- (101)-oriented α-cristobalite SiO₂ with surface concentrations of 2.4 × 10¹⁴ OSi(CH3)3/cm² and 2.4 × 10¹⁴ OH/cm², Si atom (in F3Si; bonded to 3 F, and to C of the surface) of reacted SiF4 (split into CH3F3Si (with CH3 from the slab, with no bond to the surface) and F (on Si)), surface coverage 0.61 nm⁻²: PBEsol ΔSCF on r2SCAN+rVV10 geometries (remark: not checked against measurements; one of several forms of this termination; other products may be lower) Si 2p3/2 BE shift from Si with 4 bonded F neighbors in SiF₄ vapor -3.06 eV
- Ru(0001), with a quarter layer of O in hcp hollows (2×2), Si atom (bonded to N and 3 C) of intact adsorbed SiMe3(NEt2), coverage 0.99 per nm²: PBEsol ΔSCF on r2SCAN+rVV10 geometries (remark: not checked against measurements; the hole is probably overscreened in this small cell) core-level Si 2p3/2 binding-energy shift (relative to Si bonded to N and 3 C in gaseous SiMe3(NEt2), after adding the adsorbate-free surface's work function) -0.04 eV
- amorphous Al₂O₃ surface at a coverage of 7.2 OH per nm², Si atom (bonded to 3 Cl and Si, and to O of the surface) of intact adsorbed Si2Cl6, surface coverage 0.90 nm⁻²: HSE06 ΔSCF on r2SCAN+rVV10 geometries (remark: not checked against measurements; one small patch, and a learned potential made the glass; the surface is metastable, as it has a lower form; a bond of the surface opens) Si 2p3/2 BE shift (reference: Si attached to Si and 3 Cl in Si₂Cl₆ vapor) -1.26 eV